Calculated properties

Task: estimate the HSE06 ΔSCF on r²SCAN+rVV10 geometries result for a surface O atom (bonded to Si, and to Mo of the adsorbate; 0.4 Å below the adsorbate-free surface's top heavy atom) beside the adsorbed product of the step O-H* + O-MoCl4* → (O)2MoCl3* + HCl (earlier: MoCl5 binds at O-H and loses Cl as HCl) on amorphous SiO2 with 4.1 OH per nm² (coverage 0.69 per nm²) (remark: its lab check passed, but had no case like this; one small patch, and a learned potential made the glass; the surface is metastable, as it has a lower form; the product may have lower forms).
Answer: core-level O 1s binding energy (from the vacuum level of the adsorbate-free surface, calibrated to one measured line) 538.01 eV and core-level O 1s binding-energy shift (relative to the substrate's own line) -0.16 eV

Task: estimate the harmonic transition-state theory on rev-vdW-DF2 result for N2H4* dissociation to 2 NH2* on the Rh(211) surface covered with 2.8 CH2CHCH2 per nm² (surface cell area 1.07 nm²) (remark: this method missed its lab check on clean surfaces' barriers; any barrier to entering the layer is left out).
Answer: log10 of the reaction probability per collision from the gas (300 °C, if the layer doesn't block it) 0.0